Computed values

compound & system & method & remark & ⁷¹Ga NMR quadrupolar coupling parameter C_Q [MHz] \\
\hline
non-crystalline In–Ga–Zn oxide with [In]:[Ga]:[Zn] = 1:4:1 & Ga atom (bonded to 4 O at 1.84 to 1.92 Å), defect-free quenched configuration #5 & HSE06 on r2SCAN geometries & such values missed their lab check; a learned potential made the glass & 23.8 \\